formula; case; functional; remark; result
wurtzite AlN co-doped with Ca (8.33% of cation sites) and Si (8.33% of cation sites); (0001) film at -1% biaxial strain, one quasi-random Al40Ca4Si4N48 cell, single domain; r2SCAN; not checked against measurements; "stiffness tensor element c11 370 GPa; stiffness tensor element c12 142 GPa; stiffness tensor element c13 111 GPa; stiffness tensor element c33 356 GPa; stiffness tensor element c44 100 GPa"
HfO2 (polar orthorhombic Pca2₁) doped with La on 12.5% of the cation sublattice and charge-balanced by vacancies on 3.12% of O sites; (111) film at 0% biaxial strain, one quasi-random Hf28La4O62 cell, single domain, axis 1 the long one and 3 along the polarization as counted from fluorite; PBEsol; not checked against measurements; "stiffness tensor element c11 305 GPa; stiffness tensor element c22 353 GPa; stiffness tensor element c33 359 GPa; stiffness tensor element c23 131 GPa; stiffness tensor element c13 121 GPa; stiffness tensor element c12 122 GPa"
polar orthorhombic (Pca21) HfO2 with Zr on 25% of the cation sites, with the dopants filling adjacent cation planes in turn, normal to the polar phase's a axis; stress-free, Hf24Zr8O64 cell, single domain, axis 1 the long one and 3 along the polarization as counted from fluorite; r2SCAN+rVV10; not checked against measurements; "stiffness tensor element c11 406 GPa; stiffness tensor element c22 412 GPa; stiffness tensor element c33 399 GPa; stiffness tensor element c23 133 GPa; stiffness tensor element c13 118 GPa; stiffness tensor element c12 157 GPa"
Hf0.5Zr0.5O2 (polar orthorhombic Pca2₁) doped with Mg on 6.25% of the cation sublattice and charge-balanced by vacancies on 3.12% of O sites; stress-free, one quasi-random Hf15Zr15Mg2O62 cell, single domain, axis 1 the long one and 3 along the polarization as counted from fluorite; LDA; not checked against measurements; "stiffness tensor element c11 362 GPa; stiffness tensor element c22 389 GPa; stiffness tensor element c33 394 GPa; stiffness tensor element c23 138 GPa; stiffness tensor element c13 121 GPa; stiffness tensor element c12 154 GPa"
HfO2 (polar orthorhombic Pca2₁) doped with Nd on 6.25% of the cation sublattice and charge-balanced by vacancies on 1.56% of O sites; (001) film at +2% biaxial strain, one quasi-random Hf30Nd2O63 cell, single domain, axis 1 the long one and 3 along the polarization as counted from fluorite; LDA; not checked against measurements; "stiffness tensor element c11 302 GPa; stiffness tensor element c22 366 GPa; stiffness tensor element c33 343 GPa; stiffness tensor element c23 114 GPa; stiffness tensor element c13 95 GPa; stiffness tensor element c12 103 GPa"
ZrO2 (polar orthorhombic Pca2₁) doped with Yb on 12.5% of the cation sublattice and charge-balanced by vacancies on 3.12% of O sites; stress-free, one quasi-random Zr28Yb4O62 cell, single domain, axis 1 the long one and 3 along the polarization as counted from fluorite; PBEsol; not checked against measurements; "stiffness tensor element c11 323 GPa; stiffness tensor element c22 372 GPa; stiffness tensor element c33 362 GPa; stiffness tensor element c23 131 GPa; stiffness tensor element c13 105 GPa; stiffness tensor element c12 139 GPa"
wurtzite GaN alloyed with Sc at 50% of cation sites, with Sc filling contiguous (0001) planes in turn; stress-free, Ga24Sc24N48 cell, single domain; r2SCAN; not checked against measurements; "stiffness tensor element c11 269 GPa; stiffness tensor element c12 116 GPa; stiffness tensor element c13 117 GPa; stiffness tensor element c33 244 GPa; stiffness tensor element c44 59 GPa"
wurtzite AlN co-doped with Ca (25% of cation sites) and Ge (25% of cation sites); stress-free, one quasi-random Al24Ca12Ge12N48 cell, single domain; r2SCAN; not checked against measurements; "stiffness tensor element c11 255 GPa; stiffness tensor element c12 118 GPa; stiffness tensor element c13 101 GPa; stiffness tensor element c33 251 GPa; stiffness tensor element c44 80 GPa"
polar Pca2₁ phase of ZrO2 with 12.5 cat.% Nb and N on 6.25% of anion sites; stress-free, one quasi-random Zr28Nb4O60N4 cell, single domain, axis 1 the long one and 3 along the polarization as counted from fluorite; r2SCAN+rVV10; not checked against measurements; "stiffness tensor element c11 370 GPa; stiffness tensor element c22 390 GPa; stiffness tensor element c33 387 GPa; stiffness tensor element c23 130 GPa; stiffness tensor element c13 107 GPa; stiffness tensor element c12 139 GPa"
polar orthorhombic (space group No. 29) HfO2 with Y on 6.25% of cation sites, compensating V_O on 1.56% and uncompensated V_O on 1.56% of O sites; stress-free, one quasi-random Hf30Y2O62 cell, single domain, axis 1 the long one and 3 along the polarization as counted from fluorite; LDA; not checked against measurements; "stiffness tensor element c11 400 GPa; stiffness tensor element c22 390 GPa; stiffness tensor element c33 378 GPa; stiffness tensor element c23 135 GPa; stiffness tensor element c13 134 GPa; stiffness tensor element c12 167 GPa"
HfO2 in the polar orthorhombic Pca2_1 structure with La replacing 6.25% and Sc replacing 6.25% of the cations, charge-balanced by vacancies on 3.12% of the O sites; stress-free, one quasi-random Hf28La2Sc2O62 cell, single domain, axis 1 the long one and 3 along the polarization as counted from fluorite; LDA; not checked against measurements; "stiffness tensor element c11 376 GPa; stiffness tensor element c22 362 GPa; stiffness tensor element c33 368 GPa; stiffness tensor element c23 123 GPa; stiffness tensor element c13 124 GPa; stiffness tensor element c12 150 GPa"
wurtzite AlN with Sc on 16.7% of the cation sites, with the dopants filling adjacent basal planes in turn; stress-free, Al40Sc8N48 cell, single domain; LDA; -; "stiffness tensor element c11 347 GPa; stiffness tensor element c12 138 GPa; stiffness tensor element c13 127 GPa; stiffness tensor element c33 303 GPa; stiffness tensor element c44 90 GPa"
wurtzite Al0.75Sc0.25N with Zr on 6.25% of the cation sites and compensating vacancies on 2.08% of the cation sites; stress-free, one quasi-random Al32Sc12Zr3N48 cell, single domain; r2SCAN+rVV10; not checked against measurements; "stiffness tensor element c11 303 GPa; stiffness tensor element c12 154 GPa; stiffness tensor element c13 127 GPa; stiffness tensor element c33 220 GPa; stiffness tensor element c44 106 GPa"
carbon-doped HfO2 in the polar Pca2_1 phase, C on 3.12% of cation sites; stress-free, one quasi-random Hf31CO64 cell, single domain, axis 1 the long one and 3 along the polarization as counted from fluorite; LDA; not checked against measurements; "stiffness tensor element c11 407 GPa; stiffness tensor element c22 396 GPa; stiffness tensor element c33 398 GPa; stiffness tensor element c23 136 GPa; stiffness tensor element c13 133 GPa; stiffness tensor element c12 159 GPa"
wurtzite Al0.67Sc0.33N co-doped with Zn (8.33% of cation sites) and Hf (8.33% of cation sites); stress-free, one quasi-random Al24Sc16Hf4Zn4N48 cell, single domain; r2SCAN+rVV10; not checked against measurements; "stiffness tensor element c11 285 GPa; stiffness tensor element c12 155 GPa; stiffness tensor element c13 137 GPa; stiffness tensor element c33 163 GPa; stiffness tensor element c44 98 GPa"
wurtzite AlN co-doped with Be (12.5% of cation sites) and Ge (12.5% of cation sites); stress-free, one quasi-random Al36Be6Ge6N48 cell, single domain; r2SCAN; not checked against measurements; "stiffness tensor element c11 397 GPa; stiffness tensor element c12 130 GPa; stiffness tensor element c13 100 GPa; stiffness tensor element c33 377 GPa; stiffness tensor element c44 119 GPa"
polar orthorhombic (Pca21) ZrO2 with Y on 6.25% of the cation sites and Ta on 6.25% of the cation sites; (001) film at +2% biaxial strain, one quasi-random Zr28Y2Ta2O64 cell, single domain, axis 1 the long one and 3 along the polarization as counted from fluorite; r2SCAN; not checked against measurements; "stiffness tensor element c11 145 GPa; stiffness tensor element c22 332 GPa; stiffness tensor element c33 332 GPa; stiffness tensor element c23 93 GPa; stiffness tensor element c13 31 GPa; stiffness tensor element c12 25 GPa"
Be-doped wurtzite ZnO with Be on 25% of cation sites; (0001) film at -1% biaxial strain, one quasi-random Zn36Be12O48 cell, single domain; LDA; not checked against measurements; "stiffness tensor element c11 259 GPa; stiffness tensor element c12 146 GPa; stiffness tensor element c13 126 GPa; stiffness tensor element c33 285 GPa; stiffness tensor element c44 50 GPa"
ZrO2 (polar orthorhombic Pca2₁) doped with Sc on 6.25% of the cation sublattice and charge-balanced by vacancies on 1.56% of O sites; (111) film at +1% biaxial strain, one quasi-random Zr30Sc2O63 cell, single domain, axis 1 the long one and 3 along the polarization as counted from fluorite; r2SCAN+rVV10; not checked against measurements; "stiffness tensor element c11 334 GPa; stiffness tensor element c22 373 GPa; stiffness tensor element c33 377 GPa; stiffness tensor element c23 122 GPa; stiffness tensor element c13 98 GPa; stiffness tensor element c12 129 GPa"
polar orthorhombic (Pca21) Hf0.5Zr0.5O2; (011) film at -3% biaxial strain, one quasi-random Hf16Zr16O64 cell, single domain, axis 1 the long one and 3 along the polarization as counted from fluorite; r2SCAN+rVV10; not checked against measurements; "stiffness tensor element c11 471 GPa; stiffness tensor element c22 452 GPa; stiffness tensor element c33 410 GPa; stiffness tensor element c23 152 GPa; stiffness tensor element c13 153 GPa; stiffness tensor element c12 199 GPa"
Sc-doped wurtzite GaN with Sc on 8.33% of cation sites; (0001) film at -3% biaxial strain, one quasi-random Ga44Sc4N48 cell, single domain; LDA; not checked against measurements; "stiffness tensor element c11 382 GPa; stiffness tensor element c12 181 GPa; stiffness tensor element c13 128 GPa; stiffness tensor element c33 429 GPa; stiffness tensor element c44 79 GPa"
wurtzite Al0.75Sc0.25N:C,O (4.17% C and 4.17% O on an anion-site basis); stress-free, one quasi-random Al36Sc12C2N44O2 cell, single domain; HSE06; not checked against measurements; "stiffness tensor element c11 333 GPa; stiffness tensor element c12 155 GPa; stiffness tensor element c13 126 GPa; stiffness tensor element c33 233 GPa; stiffness tensor element c44 111 GPa"
wurtzite AlN with Zn on 8.33% of the cation sites and Si on 8.33% of the cation sites; (0001) film at +1% biaxial strain, one quasi-random Al40Zn4Si4N48 cell, single domain; LDA; not checked against measurements; "stiffness tensor element c11 369 GPa; stiffness tensor element c12 129 GPa; stiffness tensor element c13 111 GPa; stiffness tensor element c33 340 GPa; stiffness tensor element c44 113 GPa"
wurtzite AlN with Gd on 16.7% of the cation sites; (0001) film at -1% biaxial strain, one quasi-random Al40Gd8N48 cell, single domain; r2SCAN+rVV10; not checked against measurements; "stiffness tensor element c11 324 GPa; stiffness tensor element c12 147 GPa; stiffness tensor element c13 118 GPa; stiffness tensor element c33 319 GPa; stiffness tensor element c44 87 GPa"